Simulation summary

* SiGe3N4O2 [P1]: PBE+D3(BJ) (remark: doubtful: it includes the strain energy of another functional's geometry) energy of mixing from Ge2N2O and Si2N2O in the Cmc21 structure 3.020 meV/atom